Simulation summary

## CaRu2ZrO6 in R32
GGA-PBEsol results
net magnetic moment μ: 0.19 μB per atom

## CoHg3O4 in Cm
DFT-LDA results
net magnetic moment μ: 0.00 μB per atom

## Ti2CrN3 in P-3m1, +1.5% uniaxial strain along [0001]
GGA-PBE results
net magnetic moment μ: 0.38 μB per atom

## LaInNi2O6 in R3
GGA-PBEsol results
net magnetic moment μ: 0.07 μB per atom

## HfTi2VO8 in Cmmm
DFT-LDA results
net magnetic moment μ: 0.08 μB per atom

## CaCdNi4O8 in F-43m
DFT-LDA results
net magnetic moment μ: 0.26 μB per atom

## RuCoNi2 in P-6m2
TPSS results
net magnetic moment μ: 0.67 μB per atom

## CoNiSi in F-43m
GGA-PBEsol results
net magnetic moment μ: 0.38 μB per atom

## BaVO2S in Pmm2, +1.5% uniaxial strain parallel to [010]
GGA-PBE results
net magnetic moment μ: 0.20 μB per atom

## RuFe2Pd in P4/mmm
r2SCAN+rVV10 results
remark: doubtful
net magnetic moment μ: 0.00 μB per atom

## B1 ErAs
r²SCAN results
remark: not the ground state
net magnetic moment μ: 1.46 μB per atom

## WCrO4 in Cmmm, +1% uniaxial strain parallel to [001]
GGA-PBE results
net magnetic moment μ: 0.00 μB per atom